Relaxed structures from a DFT study of interstitial C near the interface of Al2O3 on 4H-SiC(0001)

They can include metastable forms and reference structures, such as a clean host or a free molecule. Learned potentials proposed many of the starting structures, and made any amorphous part.

A periodic cell (Al50C76H4O81Si75, charge +1, net moment 1 μB), relaxed in r2SCAN:
286
Lattice="11.0974 0 0 -0.4268 11.0892 0 0.2194 0.2714 24.2736" pbc="T T T"
C 8.179 0.819 0.141
C 5.579 9.663 0.132
C 10.328 3.118 0.218
C 7.303 3.781 0.207
C 8.732 8.943 0.22
C 0.045 0.153 0.273
C 0.503 8.191 0.28
C 2.656 10.484 0.272
C 5.177 1.642 0.363
C 2.273 2.405 0.386
C 1.277 5.259 0.386
C 9.463 6.011 0.418
C 3.602 7.246 0.629
Si 6.901 8.43 0.706
Si 6.476 0.321 0.805
Si 8.6 2.54 0.801
C 4.313 4.725 0.754
Si 7.714 5.494 0.85
Si 0.905 9.944 0.832
Si 0.477 1.886 0.878
Si 1.747 6.985 0.935
Si 3.962 9.142 0.903
Si 9.011 10.714 0.876
Si 3.518 1.094 1.007
Si 5.639 3.364 1.006
Si 9.932 7.715 1.005
Si 2.598 4.108 1.102
Si 10.689 4.765 1.06
C 4.166 6.082 1.593
C 6.449 0.312 2.733
C 8.584 2.539 2.736
C 6.874 8.44 2.673
C 0.48 1.828 2.781
C 7.688 5.503 2.764
C 1.716 6.981 2.84
C 3.876 9.222 2.788
C 0.899 9.961 2.751
C 8.997 10.673 2.767
C 3.462 1.091 2.851
C 5.612 3.276 2.867
C 2.563 4.037 2.937
C 10.692 4.764 2.895
C 4.684 6.238 2.935
C 9.856 7.726 2.851
Si 1.743 0.581 3.427
Si 9.854 1.315 3.397
Si 6.891 2.025 3.416
Si 8.966 4.259 3.432
Si 8.129 7.225 3.405
Si 5.165 7.993 3.421
Si 2.163 8.718 3.427
Si 10.287 9.462 3.42
Si 7.29 10.166 3.374
Si 4.325 10.929 3.428
Si 3.888 2.806 3.494
Si 0.867 3.52 3.508
Si 6.017 5.001 3.479
Si 0.025 6.5 3.493
Si 2.955 5.761 3.561
C 1.742 0.57 5.319
C 9.852 1.311 5.301
C 6.871 2.03 5.315
C 8.978 4.262 5.326
C 8.133 7.226 5.307
C 5.161 7.97 5.317
C 2.17 8.705 5.325
C 10.286 9.452 5.312
C 7.289 10.166 5.285
C 4.308 10.921 5.319
C 3.881 2.794 5.367
C 0.877 3.518 5.375
C 6.008 5.011 5.352
C 2.999 5.749 5.415
C 0.028 6.485 5.365
Si 6.443 0.307 5.939
Si 8.566 2.532 5.946
Si 9.842 7.728 5.946
Si 6.862 8.455 5.949
Si 8.993 10.674 5.926
Si 3.45 1.058 5.954
Si 0.457 1.789 5.96
Si 5.599 3.275 5.962
Si 2.587 4.012 5.997
Si 10.69 4.755 5.972
Si 7.715 5.505 5.958
Si 4.729 6.246 5.976
Si 1.728 6.989 5.995
Si 3.878 9.198 5.954
Si 0.891 9.935 5.951
C 6.431 0.303 7.826
C 3.45 1.053 7.837
C 0.466 1.784 7.84
C 8.561 2.531 7.833
C 5.598 3.278 7.842
C 10.7 4.75 7.849
C 7.725 5.503 7.834
C 9.847 7.724 7.824
C 6.857 8.45 7.836
C 3.873 9.189 7.849
C 0.894 9.92 7.837
C 8.991 10.671 7.817
C 2.598 4.008 7.868
C 4.733 6.24 7.856
C 1.738 6.972 7.869
Si 8.126 0.799 8.457
Si 5.162 1.547 8.454
Si 2.175 2.28 8.477
Si 10.271 3.011 8.454
Si 7.303 3.789 8.475
Si 4.314 4.507 8.474
Si 1.313 5.238 8.485
Si 9.427 6.003 8.467
Si 6.446 6.723 8.487
Si 3.449 7.466 8.491
Si 0.454 8.198 8.479
Si 8.562 8.946 8.461
Si 5.581 9.673 8.491
Si 2.594 10.424 8.481
Si 10.706 11.144 8.454
C 5.161 1.556 10.327
C 10.26 2.992 10.329
C 9.446 6.011 10.335
C 8.558 8.947 10.339
C 10.711 11.126 10.339
C 8.104 0.788 10.358
C 2.182 2.284 10.383
C 7.311 3.803 10.386
C 4.317 4.497 10.365
C 1.318 5.216 10.382
C 6.453 6.711 10.372
C 3.442 7.455 10.389
C 0.468 8.179 10.373
C 5.569 9.663 10.404
C 2.595 10.432 10.388
Si 0.458 1.77 10.925
Si 8.546 2.51 10.905
Si 5.612 3.274 10.938
Si 10.683 4.732 10.947
Si 8.984 10.663 10.924
Si 6.39 0.302 11.011
Si 3.47 1.073 10.984
Si 2.61 4.008 10.963
Si 7.774 5.543 11.043
Si 4.75 6.227 10.98
Si 1.734 6.929 10.984
Si 9.845 7.73 10.974
Si 6.862 8.43 11.025
Si 3.86 9.175 10.995
Si 0.891 9.898 10.979
H 0.483 1.714 12.401
O 10.591 4.646 12.526
H 4.716 6.197 12.473
O 8.431 2.452 12.569
O 5.607 3.192 12.612
O 2.761 4.008 12.641
O 1.815 6.877 12.649
O 9.739 7.897 12.63
O 6.907 8.289 12.625
O 0.877 9.712 12.63
O 9.072 10.734 12.563
O 6.164 0.361 12.652
O 3.608 1.162 12.668
O 7.997 5.684 12.676
O 3.723 9.273 12.658
Al 4.212 10.86 13.515
Al 4.026 2.908 13.562
Al 9.333 4.087 13.618
Al 8.117 7.403 13.55
Al 6.886 2.338 13.746
Al 2.016 8.477 13.681
Al 10.133 9.447 13.681
Al 9.559 1.047 13.77
Al 2.534 5.41 13.929
O 10.314 2.618 14.145
O 10.432 11.107 14.475
O 7.95 1.022 14.604
O 7.719 3.741 14.588
O 8.693 8.894 14.631
O 5.117 1.931 14.659
O 3.923 4.376 14.718
O 2.706 10.117 14.684
O 2.836 7.07 14.752
O 0.458 8.793 14.774
O 1.248 4.522 14.935
O 9.73 5.276 14.941
Al 1.049 10.968 14.913
O 1.998 1.591 14.958
Al 0.71 2.768 15.041
O 7.572 6.812 15.214
O 5.078 10.535 15.231
Al 7.943 5.131 15.662
Al 6.681 11.196 15.78
Al 0.082 5.462 15.914
Al 3.772 9.571 16.139
Al 8.053 8.371 16.182
Al 4.731 1.256 16.256
Al 4.429 4.313 16.393
Al 2.791 7.107 16.511
O 10.964 2.356 16.619
O 0.884 6.873 16.586
Al 0.316 8.583 16.563
O 0.561 10.57 16.683
O 6.206 4.357 16.759
O 4.491 7.966 16.801
O 6.396 1.354 16.92
O 2.265 8.811 16.945
O 7.356 10.012 16.873
O 4.004 2.679 17.096
O 8.948 5.073 17.205
O 3.241 5.461 17.224
O 9.601 8.339 17.209
O 3.512 11.007 17.25
Al 0.294 0.937 17.521
O 0.353 4.649 17.543
Al 6.848 2.937 17.672
Al 10.049 3.55 17.72
O 7.233 7.441 17.65
O 8.53 2.646 18.097
Al 8.716 6.567 18.149
Al 1.856 10.231 18.058
Al 5.591 7.759 18.17
Al 1.898 4.987 18.327
O 9.6 11.267 18.402
O 1.826 0.924 18.469
Al 3.239 2.014 18.547
O 0.431 9.007 18.638
Al 7.042 10.324 18.637
O 5.493 9.471 18.819
Al 9.772 9.523 18.847
O 2.318 3.425 19.123
O 10.658 2.616 19.217
O 6.16 3.446 19.32
Al 9.167 1.49 19.412
O 9.996 6.875 19.369
O 7.349 0.807 19.529
O 4.6 1.243 19.49
O 8.033 5.575 19.483
O 1.624 6.3 19.48
O 5.268 6.51 19.523
O 8.124 9.272 19.507
Al 4.308 10.566 19.508
O 2.711 9.88 19.599
Al 0.46 7.568 19.678
Al 6.421 5.125 19.812
Al 0.996 2.852 20.183
Al 6.006 2.049 20.44
O 10.159 9.752 20.688
Al 9.184 6.06 20.753
O 3.233 5.185 21.047
O 9.727 1.098 21.111
O 1.631 1.458 21.144
Al 4.317 6.813 21.106
O 0.681 4.261 21.173
Al 8.575 9.216 21.328
O 4.467 10.291 21.297
Al 1.647 5.924 21.367
Al 2.758 9.534 21.388
O 0.269 7.213 21.472
O 8.366 7.418 21.518
O 2.907 7.771 21.472
Al -0.128 11.212 21.538
O 4.563 2.625 21.603
O 6.807 5.149 21.578
O 7.339 2.321 21.757
O 5.684 7.993 21.777
O 1.123 9.858 21.919
O 7.333 10.374 21.946
O 9.336 4.712 21.969
Al 3.121 1.57 22.188
Al 3.927 4.183 22.3
Al 6.931 6.847 22.328
Al 8.454 0.933 22.387
Al 5.738 9.697 22.401
Al 7.732 3.935 22.503
O 4.791 5.808 22.562
Al 10.929 4.237 22.733
Al 0.135 8.585 22.677
O 9.464 9.12 23.052
O 2.963 11.175 23.098
O 11.05 0.609 23.161
O 2.753 3.021 23.192
O 1.235 5.4 23.196
H 5.394 1.945 23.545
H 9.723 6.331 23.6
Si 5.03 6.454 24.056
C 6.788 6.98 24.27

A periodic cell (Al50C76H4O81Si75, charge +2), relaxed in r2SCAN:
286
Lattice="11.0974 0 0 -0.4268 11.0892 0 0.2194 0.2714 24.2736" pbc="T T T"
C 8.174 0.877 0.203
C 7.275 3.819 0.193
C 0.464 8.166 0.23
C 5.585 9.72 0.168
C 2.605 10.452 0.234
C 11.076 0.124 0.265
C 5.16 1.559 0.333
C 10.298 3.107 0.251
C 8.652 8.912 0.259
C 2.193 2.317 0.359
C 1.244 5.25 0.353
C 9.348 6.02 0.424
C 6.11 6.671 0.593
C 3.666 7.306 0.629
Si 6.486 0.348 0.836
Si 8.579 2.582 0.838
Si 5.574 3.323 0.803
Si 6.836 8.506 0.83
Si 0.853 9.918 0.795
Si 0.431 1.853 0.898
Si 2.608 4.066 0.929
Si 1.746 6.996 0.933
Si 3.951 9.23 0.872
Si 8.959 10.721 0.912
Si 3.484 1.069 0.983
Si 10.638 4.781 1.047
Si 7.624 5.487 0.979
Si 9.896 7.707 1.006
C 4.834 6.74 1.481
C 5.57 3.356 2.728
C 6.89 8.516 2.749
C 0.889 9.981 2.724
C 6.449 0.358 2.751
C 3.452 1.112 2.824
C 0.475 1.852 2.782
C 8.577 2.59 2.754
C 2.619 4.094 2.796
C 7.72 5.524 2.839
C 4.74 6.309 2.822
C 1.717 7.012 2.813
C 3.876 9.264 2.768
C 8.999 10.71 2.791
C 10.697 4.794 2.879
C 9.859 7.749 2.854
Si 1.736 0.602 3.415
Si 9.851 1.355 3.412
Si 6.868 2.094 3.38
Si 3.892 2.846 3.428
Si 0.897 3.565 3.449
Si 8.146 7.265 3.443
Si 2.16 8.755 3.41
Si 10.288 9.489 3.425
Si 7.305 10.238 3.424
Si 4.32 10.978 3.427
Si 8.991 4.285 3.469
Si 6.038 5.036 3.455
Si 2.992 5.815 3.462
Si 0.029 6.522 3.488
Si 5.193 8.119 3.467
C 1.744 0.595 5.303
C 9.855 1.348 5.305
C 6.862 2.082 5.285
C 3.886 2.825 5.312
C 0.904 3.556 5.326
C 8.997 4.293 5.342
C 6.006 5.04 5.323
C 3.03 5.784 5.329
C 8.142 7.261 5.325
C 5.164 8.007 5.328
C 2.174 8.736 5.305
C 10.29 9.481 5.312
C 7.295 10.213 5.311
C 4.31 10.952 5.31
C 0.041 6.514 5.354
Si 6.442 0.354 5.938
Si 3.451 1.093 5.935
Si 0.469 1.826 5.941
Si 8.566 2.566 5.945
Si 5.592 3.309 5.944
Si 0.895 9.964 5.947
Si 9.006 10.71 5.94
Si 2.607 4.049 5.955
Si 10.712 4.783 5.964
Si 7.721 5.532 5.957
Si 4.735 6.271 5.961
Si 1.747 7.013 5.965
Si 9.857 7.757 5.952
Si 6.878 8.496 5.965
Si 3.871 9.239 5.958
C 6.436 0.338 7.819
C 3.455 1.084 7.817
C 0.475 1.815 7.822
C 8.563 2.555 7.826
C 5.6 3.307 7.822
C 2.61 4.041 7.832
C 10.713 4.772 7.837
C 7.727 5.528 7.826
C 4.739 6.267 7.837
C 1.754 6.994 7.842
C 9.858 7.748 7.822
C 6.863 8.479 7.839
C 3.879 9.22 7.843
C 0.902 9.945 7.828
C 9.002 10.699 7.821
Si 5.166 1.577 8.445
Si 10.279 3.036 8.447
Si 8.134 0.825 8.458
Si 2.184 2.313 8.456
Si 7.305 3.813 8.467
Si 4.32 4.535 8.459
Si 1.324 5.262 8.471
Si 9.435 6.023 8.46
Si 6.452 6.749 8.483
Si 3.457 7.493 8.482
Si 0.468 8.219 8.47
Si 8.574 8.972 8.464
Si 5.588 9.706 8.489
Si 2.598 10.455 8.476
Si 10.719 11.172 8.453
C 5.167 1.579 10.316
C 10.268 3.011 10.322
C 4.324 4.521 10.349
C 9.451 6.026 10.325
C 8.568 8.966 10.338
C 10.724 11.146 10.336
C 8.114 0.807 10.355
C 2.193 2.309 10.36
C 7.317 3.823 10.372
C 1.326 5.235 10.37
C 6.458 6.734 10.363
C 3.451 7.479 10.378
C 0.477 8.194 10.361
C 5.579 9.689 10.398
C 2.599 10.454 10.383
Si 0.474 1.792 10.917
Si 8.552 2.531 10.901
Si 5.619 3.297 10.927
Si 2.619 4.028 10.949
Si 10.688 4.75 10.946
Si 8.996 10.681 10.924
Si 6.4 0.328 11.003
Si 3.476 1.095 10.973
Si 7.778 5.56 11.036
Si 4.756 6.25 10.972
Si 1.745 6.947 10.976
Si 9.853 7.742 10.969
Si 6.87 8.451 11.024
Si 3.869 9.2 10.991
Si 0.898 9.909 10.983
H 0.526 1.736 12.389
O 10.584 4.664 12.525
H 4.721 6.216 12.464
O 6.18 0.397 12.647
O 8.428 2.477 12.561
O 5.62 3.209 12.598
O 2.775 4.017 12.626
O 1.825 6.884 12.639
O 9.742 7.894 12.625
O 6.915 8.306 12.623
O 3.744 9.303 12.649
O 0.872 9.689 12.633
O 9.087 10.734 12.563
O 3.614 1.179 12.659
O 7.988 5.696 12.667
Al 4.051 2.92 13.54
Al 8.114 7.395 13.546
Al 4.225 10.878 13.504
Al 9.344 4.054 13.619
Al 6.895 2.319 13.731
Al 1.995 8.466 13.696
Al 10.142 9.424 13.688
Al 9.575 1.013 13.79
Al 2.541 5.397 13.923
O 10.34 2.587 14.102
O 10.44 11.072 14.495
O 7.961 0.999 14.601
O 5.128 1.929 14.638
O 7.73 3.718 14.596
O 8.702 8.874 14.642
O 3.941 4.376 14.704
O 2.68 10.072 14.695
O 2.808 7.048 14.76
O 0.445 8.751 14.801
O 1.268 4.488 14.929
O 2.005 1.55 14.997
Al 0.716 2.726 15.034
O 9.749 5.214 14.978
Al 1.039 10.939 14.977
O 7.598 6.781 15.21
O 5.063 10.539 15.227
Al 7.959 5.102 15.679
Al 6.692 11.165 15.777
Al 0.115 5.428 15.916
Al 3.748 9.562 16.138
Al 4.739 1.23 16.224
Al 8.071 8.328 16.191
Al 4.452 4.288 16.375
Al 2.787 7.085 16.516
O 10.915 2.291 16.57
O 0.893 6.836 16.641
Al 0.296 8.546 16.593
O 0.521 10.522 16.747
O 6.218 4.337 16.776
O 4.478 7.948 16.773
O 6.404 1.328 16.901
O 7.366 9.972 16.87
O 2.252 8.784 16.999
O 4.023 2.662 17.075
O 8.936 5.032 17.247
O 3.26 5.43 17.224
O 3.482 11.007 17.223
O 9.601 8.239 17.258
O 0.386 4.575 17.528
Al 0.257 0.935 17.585
O 7.222 7.389 17.64
Al 6.85 2.894 17.666
Al 10.046 3.505 17.672
O 8.532 2.62 18.124
Al 5.588 7.743 18.124
Al 1.85 10.223 18.09
Al 8.733 6.55 18.169
Al 1.932 4.881 18.3
O 1.834 0.928 18.459
Al 3.291 1.956 18.52
O 9.601 11.177 18.484
Al 7.073 10.258 18.642
O 0.43 8.94 18.766
O 5.495 9.432 18.797
Al 9.779 9.453 19.005
O 10.731 2.5 19.089
O 2.389 3.373 19.168
O 6.153 3.384 19.317
O 10.101 6.673 19.348
O 4.659 1.197 19.448
Al 9.169 1.453 19.412
O 7.374 0.755 19.517
O 5.204 6.472 19.501
O 8.1 9.159 19.536
Al 4.346 10.528 19.535
O 7.968 5.64 19.551
O 1.764 6.132 19.571
O 2.716 9.945 19.636
Al 0.553 7.426 19.687
Al 6.381 5.056 19.786
Al 1.016 2.709 20.131
Al 6.047 1.971 20.443
Al 9.271 5.946 20.758
Al 3.998 6.632 20.85
O 10.016 9.655 20.865
O 9.828 1.222 21.092
O 1.606 1.308 21.086
O 0.665 4.093 21.178
O 2.851 7.812 21.312
O 4.528 10.265 21.313
O 3.274 5.102 21.418
Al 1.551 5.703 21.448
Al 8.314 9.137 21.445
Al 2.745 9.555 21.429
O 0.27 7.094 21.467
Al -0.189 11.16 21.537
O 4.522 2.422 21.623
O 6.601 5.062 21.593
O 8.508 7.156 21.715
O 7.36 2.348 21.757
O 6.587 8.53 21.756
O 9.312 4.551 21.92
O 1.061 9.819 21.902
Al 6.801 6.857 22.005
O 7.434 10.702 21.988
Al 3.074 1.388 22.114
O 5.024 6.762 22.284
Al 8.627 1.09 22.45
Al 5.889 9.968 22.439
Al 3.907 3.861 22.52
Al 7.677 3.947 22.489
Al -0.005 8.556 22.583
Al 10.868 4.072 22.726
O 2.959 11.004 23.042
O 2.549 2.749 23.14
O 9.323 9.082 23.124
O 10.93 0.598 23.156
O 1.119 5.322 23.196
H 5.384 1.798 23.514
H 9.588 6.32 23.605
Si 4.815 6.403 23.85
C 4.436 4.653 24.237

A periodic cell (Al50C76H4O81Si75), relaxed in r2SCAN:
286
Lattice="11.0974 0 0 -0.4268 11.0892 0 0.2194 0.2714 24.2736" pbc="T T T"
C 4.22 4.365 0.018
C 8.181 0.854 0.204
C 7.295 3.779 0.213
C 0.468 8.165 0.243
C 5.593 9.717 0.167
C 2.612 10.463 0.24
C 11.084 0.122 0.269
C 5.168 1.548 0.332
C 10.301 3.092 0.256
C 6.31 6.691 0.339
C 8.66 8.919 0.275
C 2.194 2.317 0.367
C 1.249 5.235 0.363
C 9.391 6.004 0.415
C 3.579 7.394 0.528
Si 6.488 0.32 0.834
Si 8.584 2.554 0.842
Si 5.586 3.304 0.819
Si 6.821 8.453 0.823
Si 0.868 9.917 0.796
Si 0.437 1.843 0.9
Si 2.609 4.053 0.949
Si 7.656 5.476 0.925
Si 1.761 6.99 0.907
Si 3.955 9.19 0.857
Si 8.97 10.701 0.909
Si 3.486 1.063 0.975
Si 10.655 4.766 1.048
Si 9.898 7.707 1.005
C 4.872 7.02 1.452
C 5.583 3.325 2.732
C 6.922 8.502 2.745
C 0.892 9.969 2.725
C 6.458 0.343 2.753
C 3.458 1.099 2.82
C 0.478 1.837 2.786
C 8.585 2.571 2.759
C 2.609 4.066 2.806
C 7.717 5.516 2.804
C 4.755 6.301 2.796
C 1.737 6.991 2.799
C 3.869 9.266 2.765
C 9.007 10.701 2.793
C 10.7 4.778 2.881
C 9.874 7.732 2.855
Si 1.745 0.588 3.406
Si 9.856 1.34 3.408
Si 6.872 2.074 3.373
Si 3.898 2.83 3.417
Si 0.901 3.55 3.445
Si 8.983 4.279 3.448
Si 6.01 5.043 3.403
Si 3.044 5.794 3.416
Si 8.148 7.255 3.423
Si 5.188 8.032 3.352
Si 2.179 8.741 3.392
Si 10.293 9.475 3.415
Si 7.308 10.209 3.41
Si 4.325 10.951 3.414
Si 0.051 6.509 3.472
C 1.751 0.587 5.302
C 9.863 1.34 5.306
C 6.868 2.075 5.284
C 3.891 2.817 5.308
C 0.909 3.548 5.327
C 8.999 4.287 5.331
C 6.009 5.039 5.298
C 3.045 5.779 5.309
C 0.05 6.506 5.346
C 8.147 7.252 5.317
C 5.174 8.018 5.299
C 2.181 8.728 5.299
C 10.296 9.473 5.309
C 7.304 10.208 5.307
C 4.316 10.95 5.307
Si 6.448 0.346 5.923
Si 3.461 1.085 5.923
Si 0.476 1.818 5.933
Si 8.57 2.56 5.931
Si 5.599 3.312 5.923
Si 2.617 4.051 5.935
Si 10.715 4.777 5.948
Si 7.719 5.528 5.933
Si 4.749 6.29 5.925
Si 1.761 7.004 5.941
Si 9.86 7.746 5.935
Si 6.866 8.488 5.939
Si 3.893 9.223 5.933
Si 0.905 9.952 5.934
Si 9.009 10.7 5.928
C 6.441 0.333 7.814
C 3.46 1.08 7.813
C 0.48 1.809 7.821
C 8.568 2.551 7.822
C 5.604 3.304 7.813
C 2.615 4.039 7.823
C 10.717 4.767 7.831
C 7.73 5.523 7.815
C 4.745 6.265 7.823
C 1.761 6.988 7.832
C 9.863 7.742 7.815
C 6.871 8.476 7.832
C 3.883 9.217 7.837
C 0.907 9.94 7.824
C 9.008 10.693 7.818
Si 8.137 0.82 8.447
Si 5.171 1.574 8.432
Si 2.191 2.311 8.445
Si 10.283 3.032 8.437
Si 4.325 4.536 8.442
Si 9.438 6.019 8.446
Si 10.724 11.165 8.444
Si 7.308 3.81 8.453
Si 1.33 5.26 8.457
Si 6.455 6.747 8.466
Si 3.464 7.49 8.467
Si 0.473 8.212 8.457
Si 8.576 8.965 8.452
Si 5.592 9.699 8.477
Si 2.605 10.449 8.465
C 8.117 0.803 10.35
C 5.17 1.577 10.311
C 10.271 3.008 10.319
C 4.327 4.519 10.341
C 9.454 6.023 10.318
C 8.573 8.962 10.333
C 10.727 11.142 10.334
C 2.197 2.308 10.356
C 7.319 3.819 10.366
C 1.329 5.233 10.364
C 6.463 6.73 10.355
C 3.454 7.477 10.374
C 0.481 8.19 10.356
C 5.582 9.685 10.396
C 2.602 10.452 10.381
Si 0.477 1.789 10.91
Si 8.553 2.527 10.893
Si 5.621 3.295 10.918
Si 2.623 4.028 10.941
Si 10.69 4.748 10.938
Si 8.998 10.677 10.917
Si 6.401 0.325 10.997
Si 3.478 1.093 10.966
Si 7.781 5.556 11.025
Si 4.76 6.247 10.96
Si 1.749 6.945 10.971
Si 9.856 7.74 10.962
Si 6.873 8.446 11.015
Si 3.873 9.199 10.986
Si 0.901 9.904 10.977
H 0.528 1.735 12.383
O 10.584 4.667 12.52
H 4.726 6.212 12.453
O 6.178 0.398 12.643
O 8.423 2.469 12.555
O 5.618 3.211 12.593
O 2.775 4.022 12.623
O 1.828 6.885 12.639
O 9.744 7.893 12.623
O 6.919 8.297 12.616
O 3.746 9.306 12.648
O 0.871 9.682 12.629
O 9.083 10.733 12.559
O 3.614 1.183 12.655
O 7.996 5.689 12.661
Al 4.048 2.926 13.536
Al 8.115 7.391 13.544
Al 4.223 10.881 13.506
Al 9.335 4.072 13.613
Al 6.892 2.322 13.728
Al 1.992 8.475 13.699
Al 10.138 9.427 13.69
Al 9.567 1.02 13.781
Al 2.533 5.404 13.923
O 10.331 2.597 14.093
O 10.432 11.078 14.489
O 7.956 1.003 14.602
O 5.119 1.932 14.635
O 7.725 3.726 14.586
O 8.7 8.866 14.643
O 3.934 4.382 14.706
O 2.678 10.078 14.695
O 2.804 7.056 14.765
O 0.444 8.771 14.812
O 1.256 4.496 14.927
O 1.989 1.557 14.993
Al 0.701 2.732 15.035
O 9.74 5.221 14.976
Al 1.028 10.942 14.994
O 7.583 6.778 15.203
O 5.066 10.544 15.229
Al 7.939 5.101 15.69
Al 6.687 11.182 15.793
Al 0.102 5.435 15.921
Al 4.736 1.251 16.232
Al 8.058 8.325 16.196
Al 3.747 9.575 16.151
Al 4.444 4.304 16.382
Al 2.778 7.097 16.526
O 10.893 2.297 16.564
O 0.886 6.846 16.632
Al 0.286 8.557 16.616
O 6.216 4.339 16.759
O 4.469 7.952 16.79
O 0.508 10.539 16.757
O 6.401 1.359 16.903
O 7.357 9.978 16.871
O 2.247 8.8 17.005
O 4.015 2.68 17.079
O 3.242 5.438 17.226
O 3.468 11.031 17.205
O 8.933 5.051 17.251
O 9.589 8.24 17.253
O 0.375 4.58 17.526
Al 0.237 0.958 17.611
O 7.201 7.386 17.636
Al 6.832 2.923 17.71
Al 10.035 3.512 17.681
O 8.521 2.645 18.149
Al 1.843 10.239 18.105
Al 8.707 6.556 18.202
Al 5.572 7.74 18.162
Al 1.914 4.894 18.316
O 1.829 0.945 18.453
Al 3.286 1.97 18.528
O 9.575 11.176 18.476
Al 7.065 10.254 18.652
O 0.421 8.941 18.756
O 5.475 9.449 18.791
Al 9.758 9.449 19.013
O 10.739 2.474 19.069
O 2.374 3.38 19.168
O 4.665 1.22 19.439
Al 9.149 1.447 19.424
O 6.139 3.433 19.354
O 10.049 6.733 19.405
O 7.368 0.759 19.504
O 5.186 6.487 19.529
O 8.077 9.13 19.524
O 7.954 5.622 19.56
O 1.694 6.126 19.574
Al 4.351 10.547 19.567
Al 0.529 7.451 19.738
O 2.709 10.002 19.652
Al 6.366 5.106 19.904
Al 1.006 2.702 20.14
Al 6.022 2.006 20.472
Al 9.198 5.962 20.802
O 9.986 9.671 20.834
Al 4.049 6.674 20.942
O 9.822 1.233 21.094
O 1.602 1.304 21.083
O 0.655 4.08 21.179
O 2.868 7.859 21.257
O 4.547 10.295 21.322
O 3.274 5.12 21.414
Al 1.548 5.69 21.448
O 0.29 7.102 21.505
Al 8.296 9.092 21.46
Al 2.746 9.593 21.467
Al -0.204 11.143 21.545
O 4.509 2.448 21.623
O 6.607 5.084 21.681
O 7.35 2.34 21.759
O 8.484 7.154 21.796
O 6.559 8.496 21.775
O 9.307 4.541 21.926
O 1.034 9.801 21.887
O 7.439 10.683 21.963
Al 3.063 1.409 22.125
O 4.989 6.733 22.395
Al 6.803 6.895 22.408
Al 8.619 1.069 22.457
Al 3.913 3.897 22.547
Al 7.674 3.934 22.518
Al 5.899 9.953 22.457
Al 0.008 8.544 22.632
Al 10.864 4.066 22.737
O 2.927 11 23.012
O 2.55 2.767 23.143
O 9.351 9.1 23.118
O 10.947 0.61 23.156
O 1.129 5.295 23.197
H 5.393 1.782 23.513
H 9.647 6.315 23.598
Si 4.781 6.4 23.988
